With r2SCAN+SOC, we obtain for WGaCl₆ (tungsten gallium chloride) (F4̄3m, no. 216) a N(E) within ~0.2 eV of EF of 0.892 states/eV per atom.